Calculated properties

We ran r2SCAN-L on a Cl_Se center (site 1 of 3) in W2Nb2S5Se3 [P1] (1 in 6) and found that its DOS within ~0.4 eV of EF is 0.429 states/eV per atom. When Nb substituting for Zr in ScZrRh2 [Fm-3m] (1 in 8) is calculated with PBEsol, the substitution energy E_sub is 1.33 eV. We ran MACE-MPA-0 (machine-learned potential) on Ti2AlKO6 [C2/c] and found that its ΔEf is -3.03 eV atom⁻¹. We ran LDA on NbCrNi14 [P4/mmm] and found that its DOS within ~0.4 eV of EF is 1.573 states/eV per atom, its electron spin polarization in an energy window around EF is -12.23 % and its highest spin moment of any atom is 0.422 Bohr magnetons. When In5Te2Se2S [R3m] is calculated with r2SCAN, the calculated energy gap is 0.00 eV. We ran r2SCAN on Rh6LaGe4 [P-6m2] and found that its DOS within ~0.4 eV of EF is 0.396 states/eV per atom. When InSrP (100) [Pnma] (11.1 Å film) is calculated with SCAN+rVV10, the vacuum work function is 3.99 eV. When W2CuCaO8 [P-1] is calculated with HSE06 (remark: doubtful), the calculated largest energy gap near the Fermi level is 3.106 eV. When Ge substituting for Sb in KMgSbCl6 [P312] (25% Ge) is calculated with HSE06, the lattice parameter a is 6.679 Å, the unit-cell edge length c is 6.967 Å, the doped-site bond distance d_avg, averaged over the 6 nearest neighbours is 2.473 Å and the volumetric strain based on volume per atom is -1.746 %. When the (101) surface of Au2SiTe4 [I-42m] (5.2 Å film) is calculated with HSE06, the vacuum work function is 5.55 eV. We ran PBEsol on AlNiPdTi [F-43m] and found that its mean atomic volume is 13.6 Å³ per atom. We ran r2SCAN+D4 on Al2B3P4As [R3m] and found that its effective mass of electrons is 0.40 mₑ. We ran HSEsol on the (001) surface of ZrCoGe [Pnma] (10.7 Å film) and found that its vacuum work function is 3.44 eV. When a (0001) film of Pt3Zn2 (about 11 Å thick ({111} on the underlying cubic axes), with Ir for the outermost Pt) is calculated with LDA+SOC, the vacuum work function is 5.70 eV. When an Y_Sr center in Zn2IrSr [R3m] (1 in 8) is calculated with PBEsol, the DOS within ~0.4 eV of EF is 0.464 states/eV per atom. We ran r2SCAN on SnSr4P (101) [P4/mmm] (8.7 Å film) and found that its mean NN distance is 3.229 Å, its film thickness measured between the outermost atomic centers is 6.908 Å and its shortest interatomic distance is 3.146 Å. We ran LDA on an isolated sheet of TeAsCl [P3m1] (3 layers) (remark: doubtful) and found that its vacuum work function is 3.52 eV. When SnInAu4Sb2 (100) [I4/mmm] (14.1 Å film) is calculated with MS-B86bl (remark: doubtful), the DOS within ~0.2 eV of EF is 0.482 states/eV per atom. When SrPdIn [P-6m2] is calculated with r2SCAN+SOC, the DOS within ~0.4 eV of EF is 0.602 states/eV per atom. When an isolated sheet of SnGeSe3 [P21/c] (2 layers) is calculated with rVV10, the direction-averaged hole mass mh (harmonic mean) is 0.714 mₑ. We ran HSE06 on HgCd2MgTe4 [I-4] and found that its calculated largest energy gap near the Fermi level is 1.500 eV and its calculated highest occupied to lowest unoccupied eigenvalue gap is 1.500 eV. When Cu3RuY4 (110) [P4/mmm] (9.6 Å film) is calculated with PET-OMat-S (machine-learned potential), the γ_surf is 1.02 J m⁻². We ran HSE06 on Ga2Pd4LaCa (11-20) [P-6m2] (4.4 Å film) and found that its DOS within ~0.2 eV of EF is 0.476 states/eV per atom. When Pt2FeW (100) [I4/mmm] (7.5 Å film) is calculated with PBEsol, the vacuum work function is 5.13 eV. We ran optPBE-vdW on a Ta_Ti center in Al2TiCl8 [C2/c] (1 in 4) and found that its calculated largest energy gap near the Fermi level is 0.665 eV and its calculated highest occupied to lowest unoccupied eigenvalue gap is 0.224 eV. When VTaCuO6 [P1] is calculated with WC (remark: not the ground state), the net magnetization is 0.11 Bohr magnetons per atom. We ran r2SCAN on Be substituting for Sn in SnS2 [I41/amd] (1 in 8) (remark: doubtful: it includes the strain energy of another functional's geometry) and found that its substitution energy E_sub is 1.97 eV. When a V_Si[0] center (site 2 of 5) in ordered Sn0.5Si2.5N4 [Pm] (28-atom cell) is calculated with DD-r2SCANH, the calculated largest energy gap near the Fermi level is 3.858 eV and the calculated highest occupied to lowest unoccupied eigenvalue gap is 3.858 eV. We ran HSE06 on a film, in (11-20) orientation, of MoScC2 (about 8 Å thick (on the ordered crystal's own axes), with Hf for the outermost Sc) and found that its calculated energy gap is 0.00 eV. When YCaSeS (11-20) [R3m] (7.9 Å film) is calculated with HSE06, the calculated energy gap is 0.00 eV. We ran AM05 on NbHf2TiC4 (11-20) [R3m] (8.0 Å film) and found that its DOS within ~0.2 eV of EF is 0.329 states/eV per atom. When AlCu3Ni4 (100) [I4/mmm] (7.2 Å film) is calculated with r2SCAN, the DOS within ~0.2 eV of EF is 0.723 states/eV per atom.